## Si(100)-(2×1), with one H on each dimer atom, band of the C-C stretch of CH bonded to two C (mixed with the Si-C stretch of C bonded to two C and Si; bend of CH bonded to two C; the 4th highest in wavenumber of 4 such; one mode per cell) at the reacting site after the step Si-H* + SiPh(OMe)3 → Si-SiPh(OMe)2* + MeOH, 1.2 nm² cell
rev-vdW-DF2 results
remark: the product may have lower forms
mean bond distance of the stretching bonds: 1.404 Å

## α-cristobalite SiO2(101) slab bearing 4.9 single silanols (≡Si-OH) per square nanometer of surface, band of the O-C stretch of CH3 bonded to O (the 2nd highest in wavenumber of 3 such; one mode per cell) at the reacting site before the step O-Hf(OMe)3* + H2O → O-Hf(OH)(OMe)2* + MeOH (earlier: Hf(OMe)4 monomer binds at O-H and loses OMe as MeOH), cell area 1.6 nm²
rev-vdW-DF2 results
mean bond distance of the stretching bonds: 1.422 Å

## β-Si3N4(0001) with no adsorbed species, band of the C-H stretch of CH3 bonded to N (the higher in wavenumber of 2 such; one mode per cell) at the reacting site after the step SiMe3(NMe2) → SiMe3* + NMe2*, cell area 1.5 nm²
rev-vdW-DF2 results
remark: the product may have lower forms
mean bond distance of the stretching bonds: 1.103 Å